DFT results

1. Au4Pb2P3Sb (Cm, monoclinic), -2% uniaxial strain along [100]: GGA-PBEsol volume per atom 23 Å^3/atom